{"formula": "Si replacing Ni at the Σ7 (321) symmetric tilt boundary about [-111] in CsCl-type NiAl", "case": "one solute atom per 0.92 nm²", "xc": "DFT (PBEsol)", "remark": "not checked against measurements", "change in Griffith work of interfacial separation per solute atom (Rice-Wang, negative if embrittling), solute kept at the site where cleavage finds it [eV]": -0.44}
{"formula": "amorphous SiO2 with 4.1 OH per nm²", "case": "BCl3 adsorbed, 1.45 nm² cell, gas at 10 Pa", "xc": "transition-state theory on HSE06-D3(BJ)//r2SCAN+rVV10", "remark": "not checked against measurements; one patch of a glass that a learned potential made; the slab has a lower form", "log10 of the equilibrium fractional coverage by the intact molecule at 250 °C, ignoring reactions": -5.1}
{"formula": "the gas-phase reaction Al(N(CH3)2)2(EtCp) → Al(cyclo[C(CH2CH2)CHCHCHCH])(N(CH3)2) + HN(CH3)2", "xc": "transition-state theory on ωB97M(2)//PBE0-D3(BJ) with Lindemann falloff", "remark": "the same calculation in ωB97M-V missed its lab check on main-group rates; a bond opens before this saddle, over an unknown barrier", "log₁₀ k_ub (s⁻¹), upper bound at T = 300 °C and p(N2) = 100 Pa": -2.1}
{"formula": "non-crystalline InGaZnO4", "case": "O atom (bonded to 2 Ga and 1 Zn; to 1 In, 2 Ga and 1 Zn without the defect; 2.47 Å from the defect) at an O vacancy (charge +2; the missing O was bonded to 2 Ga and 1 Zn; nearest metals Ga at 2.3 Å, Zn at 2.4 Å, Ga at 2.4 Å, Ga at 3.1 Å and In at 3.5 Å)", "xc": "DFT (r2SCAN)", "remark": "such values missed their lab check; a learned potential made the glass", "¹⁷O C_Q [MHz]": 4.18, "quadrupolar asymmetry": 0.19}
{"formula": "isolated neutral Si–Bi diatomic system", "case": "lowest electronic state found, relative to the separate atoms", "xc": "scalar-relativistic ωB97M-V", "remark": "not checked against measurements", "energy relative to the separated atoms at R = 0.25 Å [eV]": 10799.4, "energy relative to the separated atoms at R = 0.3 Å [eV]": 6952.0, "energy relative to the separated atoms at R = 0.35 Å [eV]": 4707.7, "energy relative to the separated atoms at R = 0.4 Å [eV]": 3295.6, "energy relative to the separated atoms at R = 0.45 Å [eV]": 2357.6, "energy relative to the separated atoms at R = 0.5 Å [eV]": 1722.9}
{"formula": "Al", "sg": "Fm-3m", "case": "under a constant hydrostatic pressure of 4 GPa, in tension along [111], other stresses relaxed, stress and strain counted from the hydrostatic state", "xc": "DFT (r2SCAN)", "remark": "past the first instability in r2SCAN", "true stress σ at a tensile strain of 17.5% [GPa]": 15.0, "true stress σ at a tensile strain of 20% [GPa]": 15.6, "true stress σ at a tensile strain of 22.5% [GPa]": 16.0, "true stress σ at a tensile strain of 25% [GPa]": 16.1, "true stress σ at a tensile strain of 27.5% [GPa]": 16.1, "true stress σ at a tensile strain of 30% [GPa]": 16.0}
{"formula": "rock salt GaN with Zn on 25% of the cation sites and Ti on 25% of the cation sites", "case": "stress-free, one quasi-random Ga24Zn12Ti12N48 cell", "xc": "HSE06 on r2SCAN+rVV10 geometries", "remark": "this method missed its lab check", "calculated bandgap (counting any defect levels) [eV]": 1.98}
{"formula": "initially bare β-Si3N4(10-10), after replacing 1.5 N per nm² by 3 Cl each", "case": "removal of one surface atom as SiCl4(g), 1.32 nm² cell", "xc": "r2SCAN+rVV10", "remark": "not checked against measurements; a rebuilt layer, which a real surface needn't reach; an upper bound", "energy cost of removal at the easiest site found, with any ligands abstracted from the surface [eV]": 9.51}
{"formula": "CoCl2(10-14)", "case": "reaction Co(THF)2* + 2 Cl* → Co vacancy + CoCl2(THF)2(g) at a top Co atom (originally bonded to 5 Cl), 1.49 nm² cell", "xc": "rev-vdW-DF2//r2SCAN+rVV10", "remark": "not checked against measurements", "energy change on desorption of the etch product [eV]": 1.57}
{"formula": "C2H5 adsorbed on Al-terminated θ-CuAl2(001) precovered with 4.1 C2H5 per nm²", "case": "1.46 nm² cell", "xc": "rev-vdW-DF2", "remark": "this method missed its lab check on clean surfaces; the surface itself rearranges", "ΔE_form (ref. CH4(g) and H2(g)) [eV]": 0.92, "ΔE_ads relative to the clean surface (positive = weaker adsorption) [eV]": 0.07}
{"formula": "solid In2(C6H9F3NO)2(Me)4 (C6H9F3NO has SMILES CC(C)(C)N=C([O-])C(F)(F)F)", "case": "molecular crystal, space group P21/c, 2 formula units per primitive cell, hypothetical packing copied from the Al analogue, an ordered model of a disordered crystal", "xc": "rev-vdW-DF2", "nearest In–F distance between neighboring molecules [angstrom]": 3.72}
{"formula": "FeSi-type RhSi", "xc": "r2SCAN with spin–orbit coupling", "remark": "not checked against measurements", "Fermi surface area (both spin channels included) [Å⁻²]": 3.91, "mean Fermi velocity v_F [×10⁵ m/s]": 3.30, "N(E_F) [states/(eV atom)]": 0.124}